Computed values

At the DD-RSH-CAM level, an Au_{Mg} center in rutile F2Mg in P42/mnm shows a closest gold–fluorine distance, charge state -1 of 2.28 angstrom, a displacement of Au from the lattice site in charge state -1 of 0.02 angstrom, a closest gold–fluorine distance, charge state -3 of 2.55 angstrom and a displacement of Au from the lattice site in charge state -3 of 1.52 angstrom.